## xenon–osmium neutral-atom pair in isolation, lowest-energy state found, zero impact parameter, as a function of c.m. collision energy
scalar-relativistic MP2 results
remark: not checked against measurements; lacks spin-orbit coupling, which matters here; less sure, as one determinant describes the pair poorly
distance of closest approach (at 3 eV): 2.134 Å

## amorphous In-Ga-Zn-O (In:Ga:Zn = 1:4:1), Ga atom (bonded to 4 O and 1 H; to 5 O without the defect; 1.90 Å from the defect) at an O vacancy holding one H (charge -1; as H on metal; the missing O was bonded to 3 Ga; nearest metals Ga at 1.8 Å, Ga at 2.0 Å, Ga at 2.3 Å, In at 2.8 Å and Ga at 2.9 Å)
HSE06 on r2SCAN geometries results
remark: such values missed their lab check; a learned potential made the glass; metals trap two of the electrons, and in HSE06 such forms are almost never as stable as charge +1; includes a lasting rearrangement of the glass
quadrupole coupling C_Q of ⁷¹Ga: -22.9 MHz

## the reactant complex of the gas-phase abstraction Ru(C6H6)(chd) + H → Ru(cyclo[CH2CHCHCHCHCH])(C6H6) + H2, doublet; chd: 1,3-cyclohexadiene
ωB97X-D3(BJ) results
entropy at 298 K and 1 bar relative to the separated reactants: -89.3 J/(mol K)
Ru-H distance (additional bond between the two reactants): 1.61 Å
Ru-H Mayer bond order (additional bond between the two reactants): 0.88
total Hirshfeld charge on the first reactant's atoms: 0.13 e
net spin population on the first reactant's atoms: 0.97

## V_O near the a-Al₂O₃/a-InGaZn₄O₇ interface, 0.7 Å from interface 1 in a-Al₂O₃, coordinated by 2 Al and 1 Zn
HSE06 results
remark: one site in one model
net spin moment (charge state 0): 0.00 μB
shortest distance across the vacancy, Al-Zn (charge state 0): 2.50 Å